Simulation summary

According to DFT-r2SCAN, an extra V atom in amorphous Ru70Ta30 (relaxed from the largest voids, mean over sites) (remark: not checked against measurements; a learned potential made the glass; some hops end in hardly any well) has an E_sol at the saddle point of the easiest hop, referenced to bulk V of 1.12 eV.